Simulation summary

crystal, space group, functional, remark, formation energy per atom [eV atom⁻¹]
hexagonal MgLaZn intermetallic, "P6̄2m, #189", BEEF-vdW, -, -0.3
La2AlPtGe2, Pc, LAK, doubtful: it includes the strain energy of another functional's geometry, -1.0
Ta3Nb2, R-3m, r²SCAN, -, 0.0
tetragonal Ti₄NbC₄ (titanium niobium carbide), "I4/m, #87", MACE-MPA-0 (machine-learned potential), -, -0.8
orthorhombic Ag₂Ba₂SO₃, "Fmmm, #69", GGA-PBEsol, -, -1.3
tetragonal Ti₂MoAu intermetallic, "P4/mmm, #123", AM05, -, -0.4
monoclinic ordered Mg₀.₅Zn₀.₅Se₀.₇₅Te₀.₂₅, "C2, #5", GGA-PBEsol, -, -0.8
tetragonal Cu₄P (copper phosphide), "I4/m, #87", r²SCAN, -, 0.0
orthorhombic IrPdGeSi, "Cmmm, #65", GGA-PBEsol, -, -0.3
TiRuSi, I4mm, RPA@r²SCAN, -, -0.6
hexagonal FeCN₂, "P6̄m2, #187", DFT-LDA, doubtful: it includes the strain energy of another functional's geometry, 0.0
tetragonal AlGaTe₅ (aluminum gallium telluride), "I4̄, #82", HSE, -, -0.4
orthorhombic ordered BaZn₂Al₀.₅Ga₀.₅Sn, "Amm2, #38", PET-MAD-S 1.6 (machine-learned potential), -, -0.4
monoclinic Al₂Se₂S, "Cm, #8", PET-MAD-S 1.6+D3(BJ) (machine-learned potential), -, -1.1
rhombohedral Ti₂AlC (titanium aluminum carbide), "R3m, #160", rev-vdW-DF2, -, -0.8
orthorhombic TaWN₂ (tantalum tungsten nitride), "Pmn2₁, #31", r²SCAN, -, -0.5